With PBEsol, we obtain for tetragonal ordered Ni6Al0.5Ga0.5Si (I4/mmm, #139) (remark: doubtful: it includes the strain energy of another functional's geometry) an energy of mixing from Ni6GaSi and Ni6AlSi in the P4/mmm structure of 1.128 meV/atom.